First-principles data

compound & space group & case & theory & electron affinity [eV] & lab value \\
\hline
PbGeO$_{3}$ (lead metagermanate) & C2/m, #12 & (001) face, 6.7 Å film & HSE06@PBE & 3.8 & - \\
Bi$_{2}$S$_{3}$ (bismuth sulphide) & R$\bar{3}$m, #166 & 2D slab, 1 layer & DFT (LDA) & 5.6 & - \\
PbF$_{2}$ (plumbous fluoride) & Fm$\bar{3}$m, #225 & (111) face, 13.8 Å film & DFT (LDA) & 3.0 & - \\
LiAgTe (110) & F$\bar{4}$3m, #216 & 11.5 Å film & DFT-PBE & 3.1 & - \\
BN (boron nitride) & Fmm2, #42 & 2D slab, 2 layers & HSE03 & 1.2 & BN (cubic, F-43m): electron affinity = -0.3 eV \\
ordered GeS$_{0.5}$Te$_{0.5}$ (010) & Cm, #8 & 4.0 Å film & DFT-PBEsol & 4.0 & - \\
thorite (thorium(IV) silicate) & - & (110) face, 12.6 Å film & DFT (LDA) & 3.1 & - \\
In$_{3}$PAsSb (11$\bar{2}$0) & P3m1, #156 & 4.4 Å film & HSE03 & 3.4 & - \\